With rev-vdW-DF2, we obtain for an ordered monolayer of the sulfonic acid C18H38O3S (R-SO3H → RSO3* + ½ H2, R = octadecyl) on bare Cu(111) surface (1-molecule cell, 3.64 molecules/nm²) (remark: not checked against measurements) a reaction energy per molecule (from the uncoated surface and the gas, negative if favourable) of -2.33 eV, a reaction energy per area (from the uncoated surface and the gas, negative if favourable) of -8.5 eV/nm² and a work function of the uncoated surface of 5.07 eV.